Simulation summary

Within rev-vdW-DF2, an adlayer of atomic Al on Al/Cu-terminated η2-CuAl(001) (axes b < c < a) (lateral cell area: 1.23 nm²) (remark: the surface itself rearranges) is found to have a work function of the adsorbate-covered surface at 16.2 per nm² of 4.21 eV and a Δq_Bader per adsorbate (mean, negative for electron gain) at 16.2 nm⁻² of 0.15 e.
A substitutional titanium impurity at the hafnium site (TiHf) in hafnon (hafnium silicate) (charge +1, spin 1/2, about C1 symmetry, nucleus: O with 1 Si at 1.67 Å and 1 Hf at 2.13 Å, with the most spin) was studied in DFT-HSE06, where its principal component of A(¹⁷O) with the smallest absolute value equals 53.6 MHz, its ¹⁷O HFC principal value A_ii (second largest in magnitude) equals 54.5 MHz, its ¹⁷O principal hyperfine coupling constant (largest in magnitude) equals -262 MHz and its A_iso^core(¹⁷O) equals 88.7 MHz.
The fluorine–fluorine complex (Fᵢ–F(O)) in baddeleyite (zirconia) (charge +1, spin 1/2, on the O site with 3 Zr at a mean 2.09 Å, about C1 symmetry, nucleus: Zr with 7 O at 2.06 to 2.32 Å and 1 F at 2.18 Å, 2.24 Å from the atom with the most spin) was studied in DFT-HSE06 (remark: the isotropic part is numerically unsure by about 3 MHz; the isotropic part lacks core polarization), where its a_iso(⁹¹Zr) equals 3.04 MHz.
The band of the symmetric Pt-C stretch of CH3 bonded to Pt (one mode per cell) at the reacting site after the step Pt(MeCp)Me3 → C9H15Pt* + H* (Pt(MeCp)Me3 dissociates at a C-H bond of the ring's methyl) on uncovered (0001) face of ruthenium (A_cell = 1.0 nm²) was studied in rev-vdW-DF2 (remark: the product may have lower forms), where its mean bond length ⟨r⟩ of the stretching bonds equals 2.050 Å.
An O atom (in C10H9Co2O4; bonded to C; O-C 1.14 Å; one of 2 alike) of reacted dicobalt hexacarbonyl tert-butylacetylene (split into C10H9Co2O4 (on Ir), 2 × CO (on Ir) and H (on Ir)) on uncovered (111) face of iridium (adsorbed at an areal density of 0.63/nm²) was studied in r2SCAN ΔSCF on r2SCAN+rVV10 geometries (remark: not checked against measurements; other products may be lower; a charge-transfer final state, so the main line may lie higher), where its ΔE_B(O 1s) + Φ(adsorbate-free surface), relative to gaseous Co2(CO)6(HC≡CtBu), O bonded to C equals -1.64 eV and its final-state (screening) part of the O 1s shift (relative to O bonded to C in gaseous CCTBA, after adding the adsorbate-free surface's work function) equals -2.02 eV.
Within DFT-r2SCAN, an As vacancy with added NH near the interface of Al2O3 on cation-terminated In0.5Ga0.5As(001) (2.0 Å from interface 1 into the In₀.₅Ga₀.₅As, whose upper (001) face is cation-terminated and abuts Al₂O₃) (remark: one site in one model; includes a wider rearrangement of the stack; not checked against measurements) is found to have an energy of the passivation reaction with N₂ and H₂ molecules as atom reservoirs, Fermi level at the mid-gap of In₀.₅Ga₀.₅As, exothermic < 0 of -1.45 eV and a passivation reaction energy (negative if exothermic) from NH3, releasing H2 (Fermi level at mid-gap of In0.5Ga0.5As) of -0.46 eV.
Within DFT-HSE06, an O vacancy in amorphous In-Ga-Zn oxide (In:Ga:Zn = 1:4:1) (mean over sites) (remark: a learned potential made the glass; not checked against measurements; the RPA puts such levels lower in energy; some of its traps are shallow in r2SCAN, and may ionise in a larger cell) is found to have a (2+/0) CTL below the CBM of 0.17 eV.
CH₃C(O)OOH + Si(OH)₃(SiF₃) → CH₃COOH + Si(OH)₃(OSiF₃) (in water) (1 M undissociated species in pure water, implicit solvent only) was studied in ωB97M-V/C-PCM//B3LYP-D4 (remark: checked against only a few measurements), where its Gibbs free energy of reaction at 25 °C equals -584.3 kJ/mol.
A substitutional silver impurity at the aluminum site (AgAl) in 2H-aluminum nitride (total magnetic moment 2 μB for q = 0 and 1 μB for q = -1) was studied in r2SCAN + one-dimensional multiphonon theory with HSE06 coupling (remark: from an extrapolated curve; other routes probably dominate; such values missed their lab check badly, and real capture can be far faster), where its hole trapping cross-section at 300 K, direct multiphonon mechanism, trap charge -1 before capture equals 7.2e-20 cm².
Within DD-r2SCAN, a substitutional technetium impurity at the indium site (TcIn) in zinc-blende indium phosphide (total magnetic moment 1 μB for q = +1 and 0 μB for q = 0) (remark: such barriers missed their lab check, and real ones can be far lower) is found to have a classical electron-capture energy barrier from the crossing of the configuration-coordinate curves, initial charge +1 of 1.85 eV, an activation barrier for capture of an electron at charge +1, Marcus model of 2.16 eV, a classical barrier to hole trapping by the defect in charge state 0, from configuration-coordinate curves of 0.40 eV and a Marcus barrier for hole capture in charge state 0 of 0.35 eV.
Within DFT-r2SCAN, a Zn atom (with a share of the trapped electrons; neighbours O at 1.93, 2.07 and 2.08 Å; nearest metal Zn at 2.59 Å; 1.62 Å from the defect) at an O vacancy (charge 0; the missing O was bonded to 4 Zn; nearest metals Zn at 1.6 Å, Zn at 1.7 Å, Zn at 1.8 Å, Zn at 1.8 Å and Ga at 3.5 Å) in amorphous indium gallium zinc oxide with an atomic ratio of In:Ga:Zn = 1:1:4 (remark: a learned potential made the glass) is found to have a sphere-projected s population difference for the same atom (defective minus defect-free) of 0.04.
Within DFT-HSE06, N on O's site next to Y on La's site in hexagonal La2O3 (P-3m1) (charge 0, spin 1/2, on the O site with 6 La at a mean 2.73 Å, about Cs symmetry, nucleus: N with 1 Y at 2.69 Å, 5 La at 2.71 to 2.87 Å and 2 O at 3.05 Å, part of the defect and with the most spin) is found to have a p-projected spin magnetization within the atom's PAW sphere of 0.529 electrons.
Within r2SCAN+rVV10, a gain peak (mostly the antisymmetric C-H stretch of CH3 bonded to Si) in the infrared difference spectrum (after less before, reacting groups only, field normal to the surface, 20 cm-1 line width) of the step O-H* + SiMe3(NMe2) → O-SiMe3* + HNMe2 on α-cristobalite SiO2(101) with 2.4 OSiMe3 and 2.4 OH per nm² (1.6 nm² cell) (remark: not checked against measurements; one of several forms of this termination; the product may have lower forms) is found to have an IR intensity gained per cell (single-line equivalent at equal height) of 4.8 km/mol.
BHCl(a) → BH(a) + Cl(a) on the Rh(100) facet was studied in harmonic transition-state theory on r2SCAN+rVV10//rev-vdW-DF2 (remark: the same calculation in rev-vdW-DF2 missed its lab check on barriers), where its log10 k_f(200 °C) in s⁻¹ equals 12.7, its log10 k_f(300 °C) in s⁻¹ equals 12.7, its log10 k_f(400 °C) in s⁻¹ equals 12.7 and its log10 of the site-normalized backward rate constant in s⁻¹ at unit coverages, 300 °C equals -1.6.
Interstitial O next to interstitial O in cubic Y2O3 (Ia-3) (charge 0, C1 symmetry, atom: the defect's O with the longer distance to its nearest O, with 1 O and 3 Y as neighbours) was studied in DFT-r2SCAN, where its maximum eigenvalue of the atom's 3×3 on-site Hessian block (all other atoms frozen) equals 27.3 eV/Å², its middle eigenvalue of the on-site force-constant matrix with all other atoms held fixed equals 13.7 eV/Å² and its minimum principal value of the onsite force-constant tensor Φ_ii (all other atoms clamped) equals 5.43 eV/Å².
Within HSE06 + transition-state theory with r2SCAN prefactors, hydrogen interstitial (H_i) in amorphous In-Si oxide with In:Si = 14:1 (152-atom model no. 1) (remark: a learned potential made the glass; the activation energy is too high, to judge by measurements on In-Ga-Zn oxides) is found to have a diffusion activation energy of the defect (charge state +1, 100–400 °C) of 1.25 eV and a lg(D_0 / cm² s⁻¹), charge state +1, Arrhenius fit over 100–400 °C of -1.5.
Within r2SCAN on HSE06 geometries, Ca on Ga's site next to In on Ga's site in beta-Ga2O3 (C2/m) (charge +1, spin 1, on the Ga site with 6 O at a mean 2.00 Å and the Ga site with 6 O at a mean 2.00 Å, about C1 symmetry, nucleus: In with 6 O at 2.07 to 2.22 Å, part of the defect, 3.76 Å from the atom with the most spin) (remark: the isotropic part lacks core polarization) is found to have a ¹¹⁵In isotropic hyperfine constant of -3.55 MHz and a b(¹¹⁵In) (A∥ = a + 2b) of 0.23 MHz.
An O atom (bonded to 3 Hf at 2.06 to 2.24 Å; 1.9 Å into the amorphous HfO2 from the interface) in a stack of amorphous HfO₂ on an amorphous InGaZnO₄ substrate was studied in r2SCAN ΔSCF on HSE06 geometries (remark: atoms' shifts narrowly missed their lab check; one small model of the interface), where its oxygen 1s binding energy minus its average over the interior of the amorphous HfO₂ layer equals 0.30 eV.
The zirconium–aluminum complex (ZrHf–AlHf) in monoclinic hafnium oxide (P2₁/c) (charge 0, spin 1/2, about C1 symmetry, nucleus: O with 1 Al at 1.85 Å and 2 Hf at 2.04 to 2.13 Å, 2.65 Å from the atom with the most spin) was studied in DFT-HSE06 (remark: a lower, rearranged state exists), where its p-projected spin magnetization within the atom's PAW sphere equals 0.030 electrons.
The oxygen–boron complex (ON–BSi) in sinoite (disilicon dinitride oxide) (charge -1, spin 1/2, about C1 symmetry, nucleus: Si with 1 O at 1.65 Å and 3 N at 1.69 to 1.75 Å, 3.07 Å from the atom with the most spin) was studied in r2SCAN on HSE06 geometries (remark: this charge is never the stable one; the isotropic part lacks core polarization), where its isotropic part of the ²⁹Si hyperfine tensor equals -188 MHz and its b(²⁹Si) (A∥ = a + 2b) equals -6.50 MHz.
wurtzite ZnO with Li on 4.17% of the cation sites and compensating vacancies on 2.08% of the O sites (zero pressure, one Zn₄₆Li₂O₄₇ SQS, single-domain state) was studied in DFT (LDA) (remark: not checked against measurements), where its C11 equals 203 GPa, its C12 equals 127 GPa, its C13 equals 112 GPa, its C33 equals 215 GPa and its C44 equals 35 GPa.
Within DFT-HSE06, the carbon–carbon complex (CSi–CN) in beta-silicon nitride (most stable configuration of each charge state) (remark: not checked against measurements) is found to have a relaxation volume for q = -3, E_F at the VBM of 4.9 Å^3, a defect relaxation volume in charge state -3 at E_F = E_CBM of -1.8 Å^3, a dE_f/dε_∥ ((001) biaxial strain, tension positive, charge state -3, E_F = E_VBM) of -70 meV/%, a minimum ∂E_form/∂ε over orientations, uniaxial tension along [100] with lateral relaxation, charge state -3, Fermi level at E_v of -103 meV/% and a max ∂E_form/∂ε for [100] uniaxial stress, tension positive, maximum taken over orientations, charge state q = -3, ε_F = VBM of 74 meV/%.
The etch step *Zn + *SH + HCl(g) → *Zn-Cl + H2S(g) (HCl turning SH into H2S) on zinc-blende ZnS(110) with one H₂S per top Zn, two thirds intact and one third split into SH and H (A = 1.22 nm² per surface cell) was studied in r2SCAN+rVV10 (remark: not checked against measurements; includes a rearrangement after desorption; the product is barely a minimum; the reference surface relaxed to a lower form), where its energy change on desorption of the gaseous product equals -0.43 eV.
An ordered monolayer of the amine C10H6F17N (R-NH2 → RNH2*, R = 1H,1H,2H,2H-perfluorodecyl) on Al₂O₃(11̄02) (α phase, clean surface) (1-molecule cell, 2.05 molecules/nm²) was studied in r2SCAN+rVV10 on rev-vdW-DF2 geometries (remark: this kind of calculation missed its lab check; such changes were mostly too negative), where its coating-induced vacuum level shift without band bending equals -0.73 eV.